Simulation summary

- YInN2 (space group R-3m), carriers: electrons: a model fitted to full electron-phonon transport (PBEsol, on bands fitted to HSE06's) best power factor with electrons, as a mean over directions, by a model fitted to full matrix elements 9.9 μW/(cm K²)
- Ir2Al3 (space group I4/mmm): vdW-DF-cx formation energy -0.7 eV per atom